At the DFT (r2SCAN) level, Sr2CdReO6 [C2/m, No. 12] shows a b-axis hole effective mass of 2.0 m0 and a hole band mass in a direction inclined at 7° to [001] of 15 m0.
At the r²SCAN+rVV10 level, Ba4AuGa [P4/mmm, No. 123] shows a reflectivity (450 nm) of 44 %, a reflectivity (550 nm) of 52 %, a reflectivity (633 nm) of 50 % and a reflectivity (650 nm) of 51 %.
According to DFT (r2SCAN), LaInSnGe [Pmmm, No. 47] has an unscreened free-electron (Drude) plasma energy of 6.83 eV, a lowest unscreened intraband plasma energy over electric-field directions of 6.44 eV, an energy of the lowest-lying plasmon of 13.47 eV, a negative of the ratio of the real to the imaginary part of the permittivity at 633 nm of 0.79, a percentage of solar radiation absorbed by an opaque slab of 26 % and a visible light transmittance of a 10 nm film of 23 %.
According to r²SCAN+U, Mn3Cr3Te2O16 [P1] has a 300 K effective density of valence-band states N_V of 7.3e+19 per cm³, a separation of the two highest valence bands in the VBM spin channel of 0.37 eV and an absolute energy difference between the majority- and minority-spin VBMs of 1.75 eV.
According to DFT (r2SCAN), MnNiAs6 [C2/m, No. 12] has a largest magnetic moment from the spin density integrated over an atomic sphere of 2.73 μB, a mean spin-splitting energy over the uppermost 1 eV of the occupied bands of 0.121 eV, a mean spin-splitting energy over the first 1 eV of the unoccupied bands of 0.085 eV and a total energy of the lowest non-AM ordering minus that of the lowest AM ordering of 20 meV per magnetic atom.
According to DFT (r2SCAN), SrRhSi2 [Cmcm, No. 63] has a reflectivity (450 nm) of 32 %, a reflectivity (550 nm) of 38 %, a reflectivity (633 nm) of 50 % and a reflectivity (650 nm) of 51 %.
At the DFT (r2SCAN) level, CaIrInGa [C2/m, No. 12] (remark: metallic, and in good metals electrons carry most of the heat) shows a K/μ of 2.67, a longitudinal elastic wave velocity (v_l) of 3.59 km s⁻¹, a sound velocity v_T (shear mode) of 1.79 km s⁻¹, an average elastic wave velocity v_m of 2.01 km s⁻¹, a T_Debye of 217 K and a theoretical minimum κ_L of 0.53 W/m-K.
According to DFT (r2SCAN), ZrTa2Mn3 [P4/mmm, No. 123] has an average atomic basin volume of zirconium from Bader analysis of 13.8 Å^3, an average atomic basin volume of tantalum from Bader analysis of 14.9 Å^3 and an average atomic basin volume of manganese from Bader analysis of 14.9 Å^3.
At the hybrid DFT (HSE06) level, Li2SrUTe4 [P2/m, No. 10] shows a calculated smallest valence-to-conduction band separation at the same k-point of 1.73 eV.
According to DFT (r2SCAN), Ca4V2O9 [P-3c1] has a shortest V–O distance of 1.78 Å and a shortest Ca–O distance of 2.21 Å.
At the DFT (r2SCAN) level, Ba2AgSi3 [Fddd, No. 70] shows a K/μ of 1.40, a longitudinal elastic wave velocity (v_l) of 4.71 km s⁻¹, a sound velocity v_T (shear mode) of 2.85 km s⁻¹, an average elastic wave velocity v_m of 3.15 km s⁻¹, a T_Debye of 314 K and a theoretical minimum κ_L of 0.65 W/m-K.
At the DFT (r2SCAN) level, LaNiRhSnSb [P4/nmm, No. 129] shows a K_0 of 109 GPa.